First-principles data

the reaction 2 MoO2Cl2(g) → Mo(s) + MoCl4(g) + 2 O2(g)
functional: rev-vdW-DF2
remark: this method missed its lab check, putting depositions too far uphill
reaction energy (electronic): 10.25 eV
Gibbs free energy change at 200 °C for gaseous reactants and products each at 1 bar: 9.51 eV
Gibbs free energy change at 300 °C for gaseous reactants and products each at 1 bar: 9.36 eV
Gibbs free energy change at 400 °C for gaseous reactants and products each at 1 bar: 9.21 eV

reaction 6 AlH3(N(CH3)3)(g) + RhF6(g) → Rh(s) + 6 AlF(g) + 6 N(CH3)3(g) + 9 H2(g)
functional: optB88-vdW//rev-vdW-DF2
remark: this method missed its lab check, putting depositions too far uphill
reaction energy (electronic): -6.51 eV
Gibbs free energy change at 200 °C for gaseous reactants and products each at 1 bar: -16.08 eV
Gibbs free energy change at 300 °C for gaseous reactants and products each at 1 bar: -17.94 eV
Gibbs free energy change at 400 °C for gaseous reactants and products each at 1 bar: -19.79 eV

reaction Ru(tmm)(CO)3(g) → Ru(s) + 2 C2H2(g) + 3 CO(g) + H2(g), tmm: trimethylenemethane
functional: rev-vdW-DF2
remark: this method missed its lab check, putting depositions too far uphill
reaction energy (electronic): 6.99 eV
Gibbs free energy change at 200 °C for gaseous reactants and products each at 1 bar: 2.92 eV
Gibbs free energy change at 300 °C for gaseous reactants and products each at 1 bar: 2.18 eV
Gibbs free energy change at 400 °C for gaseous reactants and products each at 1 bar: 1.44 eV

reaction Ir(acac)3(g) + 9/2 Zn(C2H5)2(g) → Ir(s) + 9/2 Zn(g) + 27/2 C2H4(g) + 6 CO(g) + 6 H2(g), acac: acetylacetonate
functional: RPBE//rev-vdW-DF2
remark: this method missed its lab check, putting depositions too far uphill
reaction energy (electronic): 15.15 eV
Gibbs free energy change at 200 °C for gaseous reactants and products each at 1 bar: -3.54 eV
Gibbs free energy change at 300 °C for gaseous reactants and products each at 1 bar: -6.94 eV
Gibbs free energy change at 400 °C for gaseous reactants and products each at 1 bar: -10.31 eV

reaction Co(CH2CHCH2)(CO)3(g) + 2/3 Si3H8(g) → CoSi2(s) + 1/2 C2H4(g) + C2H2(g) + 3 CO(g) + 19/6 H2(g)
functional: r²SCAN+rVV10//rev-vdW-DF2
remark: this method missed its lab check, putting depositions too far uphill
reaction energy (electronic): 3.26 eV
Gibbs free energy change at 200 °C for gaseous reactants and products each at 1 bar: -0.81 eV
Gibbs free energy change at 300 °C for gaseous reactants and products each at 1 bar: -1.55 eV
Gibbs free energy change at 400 °C for gaseous reactants and products each at 1 bar: -2.30 eV

reaction MoF₅(gas) + 13/2 SiH₃Cl(gas) ⟶ MoSi₂(solid) + 5/4 SiF₄(gas) + 13/4 SiCl₂(gas) + 39/4 H₂(gas)
functional: RPBE//rev-vdW-DF2
remark: this method missed its lab check, putting depositions too far uphill
reaction energy (electronic): -2.35 eV
Gibbs free energy change at 200 °C for gaseous reactants and products each at 1 bar: -6.14 eV
Gibbs free energy change at 300 °C for gaseous reactants and products each at 1 bar: -6.84 eV
Gibbs free energy change at 400 °C for gaseous reactants and products each at 1 bar: -7.55 eV